With DFT (r2SCAN), we obtain for TiSc3O6 [No. 206] (remark: the magnetic order is undecided) a largest local moment of 0.67 μ_B, a magnetisation μ0M of 0.10 T and an E(lowest non-FM order) − E(FM) of 1 meV per magnetic atom.
With the study of adsorption in HSE06+D4 (starting from r²SCAN+rVV10's structures), we obtain for the (010) surface of K2SiAs2 [Ibam] an adsorption energy of oxygen from HSE06 with the D4 dispersion correction of 0.31 eV.